Computed values

At the DFT (r2SCAN) level, Pr-doped m-ZrO2 (P21/c), 12.5 cat% Pr, with 3.12% compensating O vacancies (fully relaxed Zr28Pr4O62 supercell, one special quasi-random structure) (remark: not checked against measurements; the polar phase is strongly distorted) shows a ΔE vs. Pca2_1 of -11.0 meV per formula unit.

According to PBE0-D3(BJ)/SMD//B3LYP-D4, nucleophilic cleavage of the Si–O bond of SiF3–OAl(OH)2(H2O), a molecular model of aluminum silicate, by the F⁻ ion in water (3 added explicit waters, c(etchant) = 1 mol/L, along the associative path) (remark: this method missed its lab check; the metal has fewer neighbors than in many solids, so may react far more easily than its film; the metal may hold too few waters; forms with a further bridge, which can be much lower, were left out) has a ΔG‡ at 25 °C (maximum rise in G from the reactants or any prior minimum) of 32.4 kJ/mol and a log10 of the Eyring rate constant per bond (s⁻¹) at 25 °C and 1 M etchant of 7.1.

At the harmonic transition-state theory on rev-vdW-DF2 level, the reaction IrCp(CO)2* → Ir(cyclo[CCHCHCHCH])(CO)2* + H* on Ir(211) precovered with 7.7 NH per nm² (slab cell with a surface area of 1.82 nm²) (remark: this method missed its lab check on clean surfaces' barriers; may be too fast, as any rise to the separated fragments isn't counted) shows a log10(kf/s⁻¹) at 200 °C of 6.9, a log10(kf/s⁻¹) at 300 °C of 7.9, a log10(kf/s⁻¹) at 400 °C of 8.7 and a log10 of the reactive sticking coefficient at 300 °C, neglecting site blocking by the layer of 0.0.

At the r2SCAN on HSE06 geometries level, C on P's site next to Cd on In's site in zinc-blende InP (space group F-43m) (charge -1, spin 1/2, about C3v symmetry, nucleus: In with 4 P at 2.55 to 2.57 Å, 6.57 Å from the atom with the most spin, mean of 3 alike) (remark: the isotropic part lacks core polarization; in a test radical the isotropic part was over 25% off the all-electron value) shows a ¹¹⁵In isotropic hyperfine constant of 8.74 MHz and an anisotropic ¹¹⁵In hyperfine interaction constant b (A∥ = a + 2b) of 3.63 MHz.

According to DFT (r2SCAN), a complex of Mg on the Zr site and Nb on the Zr site (Mg_Zr–Nb_Zr) in monoclinic zirconia (space group P21/c, no. 14) (defect charge of -1) (remark: such values missed their lab check, which had only other elements) has an initial-state Zr 3d core-level shift ΔEB with respect to the perfect crystal for the atom at 2.7 Å from the defect centre of -0.18 eV and an initial-state Zr 3d core-level shift ΔEB with respect to the perfect crystal for the atom at 4.3 Å from the defect centre of -0.31 eV.

According to RPBE, diffusion of the pair of substitutional Sb and a vacancy on Si sites along the Σ5 (310)[001] symmetric tilt grain boundary in fluorite NiSi2 (remark: not checked against measurements) has a point-defect segregation energy from bulk NiSi2 (negative if exothermic) of -0.72 eV.

At the HSE06 ΔSCF on r2SCAN+rVV10 geometries level, a Cl atom (bonded to Si of the surface) of reacted BCl3 (split into BCl2 (on Si) and Cl (on Si)) on Si(111)-2×2 with adatoms plus rest atoms, clean (surface concentration Γ = 0.65 nm⁻²) (remark: not checked against measurements; the real surface's full reconstruction is left out; other products may be lower) shows a chemical shift ΔEb of the chlorine 2p3/2 binding energy relative to chlorine bonded to boron in BCl3 vapour of -2.94 eV.

At the DFT (r2SCAN) level, the Mn-Mn pair (Mn on Cu's site) in Cu (space group Fm-3m) (108-site supercell, 4.39 Å apart, on lattice sites 4.37 Å apart, sharing 2 host neighbours, parallel moments) (remark: not checked against measurements) shows an E(antiparallel) − E(this state) of 0.029 eV.

According to r2SCAN on HSE06 geometries, Co on Ga's site in InGaZnO4 (space group P2/m) (Ga and Zn ordered in rows, charge -1, spin 3/2, about Cs symmetry, nucleus: O with 2 Zn at 1.94 Å, 1 Co at 2.00 Å and 1 Ga at 2.01 Å, 2.0 Å from the atom with the most spin) (remark: in a test radical the isotropic part was over 25% off the all-electron value) has a ¹⁷O Fermi contact term of -15.2 MHz and an axial component of the ¹⁷O hyperfine tensor, (A∥ − A_iso)/2 of -2.90 MHz.

According to r2SCAN+rVV10//rev-vdW-DF2, the reaction AlI3* → AlI2* + I* on Al/Co-terminated CoAl(110) precovered with 6.6 CO per nm² (0.91 nm² cell) (remark: the same calculation in rev-vdW-DF2 missed its lab check on clean surfaces' barriers; the saddle has no imaginary mode on a rigid slab; the layer rearranges into a higher form than its reference, and a lower one may exist; the slab's lower magnetic state isn't used; it binds differently on the clean surface) has a transition-state destabilization relative to the clean surface, both energies referenced to the gas (positive = less stable) of 2.51 eV.

At the DFT (r2SCAN) level, a Ga atom (bonded to 4 O; 3.70 Å from the defect) at an O vacancy (charge +2; the missing O was bonded to 2 In and 1 Ga; nearest metals Ga at 2.1 Å, In at 2.2 Å, In at 2.4 Å, Ga at 2.9 Å and Ga at 3.4 Å) in amorphous ternary oxide containing indium and gallium in a mole ratio of 1 to 2 (remark: such values missed their lab check; a learned potential made the glass; the sign means little, as η is near 1) shows a C_Q(⁷¹Ga) of -15.4 MHz and a quadrupolar asymmetry parameter ηQ of 0.90.

According to DFT (r2SCAN), an O atom (bonded to 1 In and 3 Zn; 2.92 Å from the defect) at interstitial H (charge +1; as a hydroxyl; nearest metals Zn at 2.2 Å, Zn at 2.3 Å, Zn at 2.5 Å, Zn at 2.7 Å and Zn at 2.7 Å) in amorphous ternary oxide containing indium and zinc in a mole ratio of 1 to 3 (remark: such values missed their lab check; a learned potential made the glass) has a ¹⁷O QCC (C_Q) of -1.47 MHz and a quadrupolar asymmetry parameter ηQ of 0.40.